Computed values

We ran LAK on rhombohedral Ge6SiC3 [R3m, rhombohedral] (remark: doubtful: it includes the strain energy of another functional's geometry) and found that its ΔE_f is 0.51 eV/atom. When monoclinic Ag2In [Cm, monoclinic] ((001) biaxial strain, ε = +2.4%) is calculated with LAK, the N(E) within ~0.2 eV of E_F is 0.227 states/eV per atom. We ran DFT-LDA on NbSeTe [P-6m2] (P-6m2 order with 30% unlike pairs) (remark: doubtful) and found that its N(E) within ~0.4 eV of E_F is 0.819 states/eV per atom. We ran PET-OMAD-S (machine-learned potential) on tetragonal Pb2AlNbO6 [P4/mmm, tetragonal] ((100) biaxial strain, ε = +2%) and found that its E_strained − E_unstrained is 9.719 meV/atom and its half-trace of the in-plane stress tensor (compression negative) is 6.157 GPa.